Computed values

1. wurtzite AlN in P63mc, Ge on Al's site next to Mg on Al's site, charge -1, spin 1/2, about C1 symmetry, nucleus: Al with 4 N at 1.84 to 1.90 Å, 3.22 Å from the atom with the most spin: r²SCAN on HSE06 geometries (remark: this charge is never the stable one; the isotropic part lacks core polarization) isotropic ²⁷Al HFCC 22.5 MHz, ²⁷Al anisotropic hyperfine constant b (A∥ = a + 2b) 2.11 MHz
2. sapphire (alumina), F–Zn complex (F_O–Zn_Al), charge -1, spin 1/2, about C1 symmetry, nucleus: Al with 5 O at 1.81 to 2.02 Å and 1 F at 2.10 Å, 2.84 Å from the atom with the most spin: r²SCAN on HSE06 geometries (remark: this charge is never the stable one; the isotropic part lacks core polarization) isotropic ²⁷Al HFCC 51.4 MHz, ²⁷Al anisotropic hyperfine constant b (A∥ = a + 2b) 3.61 MHz